crystal, symmetry, theory, remark, E_f [eV atom⁻¹]
Co₂AuSn₄ intermetallic, "R3̄m, rhombohedral", OFR2, doubtful: it includes the strain energy of another functional's geometry, -0.11